Na4Al3Ge3O12Cl [P-43n] was studied in r2SCAN, where its electrons per atom (filled shells, O 2p) equals 5.2, its band centre from the valence band top (filled shells, O 2p) equals -1.61 eV, its electrons per atom (filled shells, Cl 3p) equals 5.8 and its band centre from the valence band top (filled shells, Cl 3p) equals -0.30 eV. Within r²SCAN+rVV10, Rb$_{3}$TbY$_{2}$S$_{6}$ [C2/m] is found to have an electrons per atom (filled shells, Rb 4p) of 6.0, a band centre from the valence band top (filled shells, Rb 4p) of -10.10 eV, an electrons per atom (filled shells, Tb 5d) of 1.8, an electrons per atom (filled shells, Y 4d) of 1.7, an electrons per atom (filled shells, S 3p) of 5.0 and a band centre from the valence band top (filled shells, S 3p) of -1.40 eV. Ru$_{2}$CrSi [Fm$\bar{3}$m] was studied in r2SCAN, where its electrons per atom (filled shells, Ru 4d) equals 7.4, its band centre from the valence band top (filled shells, Ru 4d) equals -3.28 eV, its electrons per atom (filled shells, Cr 3d) equals 4.9, its band centre from the valence band top (filled shells, Cr 3d) equals -2.54 eV, its electrons per atom (filled shells, Si 3p) equals 2.7 and its band centre from the valence band top (filled shells, Si 3p) equals -4.89 eV. Within r²SCAN+rVV10, vanadium oxytrifluoride [Cm] is found to have an electrons per atom (filled shells, V 3d) of 2.7, a band centre from the valence band top (filled shells, V 3d) of -3.23 eV, an electrons per atom (filled shells, O 2p) of 4.5, a band centre from the valence band top (filled shells, O 2p) of -1.78 eV, an electrons per atom (filled shells, F 2p) of 5.4 and a band centre from the valence band top (filled shells, F 2p) of -2.36 eV.